First-principles data

Formula & Space group & System & Method & Remark & Result \\
\hline
cubic MgMn$_{22}$B$_{6}$ & Fm$\bar{3}$m & - & r2SCAN & - & volume 11 Å³ per atom \\
tetragonal CaCoCH & P4$_{2}$/mmc & double counting: fixed, bands: pbesol, kelvin: 600 & PBEsol+DMFT at 600 K with a fixed double counting & - & magnetic ions' share of the states at the poorer edge of the gap by DMFT, taken as 0 if there is no gap or a wide band sets it 0.00 % \\
Ba3Ni3As4 & C2/c & - & r2SCAN & - & formation energy -0.9 eV per atom \\
monoclinic Cs$_{3}$BaI$_{5}$ & Cm & - & r2SCAN & - & density 4.05 g/cm³; cohesive energy 2.99 eV/atom \\
monoclinic Ba$_{5}$SrAuScHf$_{2}$Ti$_{2}$O$_{18}$ & Cm & - & r2SCAN & - & volume 14 Å³ per atom \\
rhombohedral Sb$_{2}$As$_{2}$Se$_{3}$ & R$\bar{3}$m & start: HSE06 & G₀W₀@HSE06 with spin-orbit coupling & - & margin of the class by G0W0 0.96 eV; inversion energy by G0W0 (negative if inverted) -0.96 eV; lasting inversion energy by G0W0 -0.96 eV \\
orthorhombic Mg$_{4}$NiMn$_{3}$O$_{8}$(1 0 0) surface & C222 & - & r²SCAN+U & - & surface energy 0.9 J/m² \\
monoclinic ZnAu$_{3}$GaSe$_{4}$ & P2/m & - & r²SCAN+rVV10 & the magnetic order is undecided & largest atomic moment 0.06 μB; magnetisation 0.01 T; size of the spin polarisation at Fermi level 11 % \\